DFT results

According to rev-vdW-DF2, an ordered monolayer of the aminosilane C16H21NSi (O-H* + R-SiMe2(NMe2) → O-SiMe2R* + HNMe2, R = biphenyl-4-yl) on hydroxylated (0001) surface of α-Al2O3 with a bridging OH coverage of 15.3 per nm² (3.41 molecules per nm², 2 per cell) (remark: includes a rearrangement of the surface) has a number of adsorbate–surface bonds averaged over the molecules of 1 per molecule and a mean Si_ads–O_surf bond length of 1.66 Å.